At the DFT (r2SCAN) level, a Ga atom (bonded to 4 O; 2.81 Å from the defect) at an O vacancy holding one H (charge -1; as H on metal; the missing O was bonded to 2 Ga and 1 Zn; nearest metals Ga at 1.6 Å, Zn at 1.6 Å, Ga at 1.9 Å, Zn at 3.6 Å and Ga at 3.8 Å) in glassy InGaZnO4 (remark: such values missed their lab check; a learned potential made the glass; metals trap two of the electrons, and in HSE06 such forms are almost never as stable as charge +1; includes a lasting rearrangement of the glass) shows a quadrupole coupling C_Q of ⁷¹Ga of -9.5 MHz and a field-gradient asymmetry η of 0.63.